When monoclinic Al7As3InN5 in Pm, No. 6 is calculated with DFT-PBEsol, the enthalpy of formation is -0.57 eV atom⁻¹.
We ran SevenNet-0+D3(BJ) (machine-learned potential) on KCdSbCl6 in P312 (remark: without LO-TO splitting) and found that its ω_max(Γ) is 247 cm-1.
We ran DFT-r2SCAN on orthorhombic IrPtW2 in Pmmm, No. 47 and found that its mean density of states in a window of roughly ±0.2 eV centred on EF is 0.530 states/eV per atom, its mean Fermi speed is 5.007 10⁵ m/s, its free-carrier plasma energy averaged over all directions is 5.848 eV, its orientation-averaged ρλ product is 9.832 10⁻¹⁶ Ω m² and its relative energy E_rel (reference: Pmm2 structure) is 37.15 meV/atom.
We ran DFT (LDA) on monoclinic AuBaO2 in C2/m, No. 12 and found that its computed direct band gap is 1.397 eV.
We ran HSE06+D3 on C2H6Zn in P21/c (at 1.5 GPa) and found that its wavenumber of the lowest-lying optical phonon at the Brillouin zone centre (negative if imaginary) is 63.06 cm-1.
We ran DFT-r2SCAN on hexagonal AgF2H in P63/mmc, No. 194 (remark: doubtful: two programs disagree under PBEsol) and found that its length of lattice vector a is 3.712 Å and its c-axis lattice parameter is 9.371 Å.
We ran DFT-PBEsol on tetragonal GaLa2Zn in P4/mmm, No. 123 and found that its enthalpy of formation is -0.42 eV atom⁻¹.
We ran DFT (LDA) on monoclinic AsMoP in C2/m, No. 12 and found that its average volume per atom is 15.3 Å3/atom.
We ran DFT-HSE06 on trigonal Cd3MgSe6Zn2 in P3m1, No. 156 and found that its enthalpy of formation is -0.89 eV atom⁻¹.
We ran DFT (LDA) on rhombohedral Ge2NiPtZr2 in R3m, No. 160 and found that its average volume per atom is 17.5 Å3/atom.
When monoclinic Nb5Ta in C2/m, No. 12 is calculated with DFT-r2SCAN, the mean density of states in a window of roughly ±0.2 eV centred on EF is 1.416 states/eV per atom.
We ran DFT-r2SCAN on AgAuSn8 in C222 (remark: without LO-TO splitting) and found that its ω_max(Γ) is 135 cm-1.
We ran DFT-r2SCAN on orthorhombic GeSi5 in Imm2, No. 44 and found that its enthalpy of formation is 0.00 eV atom⁻¹.
When orthorhombic IrMo2Pd5 in Amm2, No. 38 is calculated with PET-OMAD-S (machine-learned potential), the average volume per atom is 14.5 Å3/atom.
When monoclinic Au2BiIn in Pm, No. 6 (at 4 GPa) is calculated with DFT-PBEsol (remark: without LO-TO splitting), the ω_max(Γ) is 136 cm-1.
When Ba2AuCu in R3m (+1.2% uniaxial strain along [1-100]) is calculated with PET-OMAD-S (machine-learned potential), the average volume per atom is 36.7 Å3/atom.